DFT results

| crystal | space group | theory | remark | enthalpy of formation [eV atom⁻¹] |
|---|---|---|---|---|
| HfVW | No. 74 | revPBE | doubtful: it includes the strain energy of another functional's geometry | -0.11 |
| Re3SnS6Se2 | No. 6 | optB88-vdW | - | -0.34 |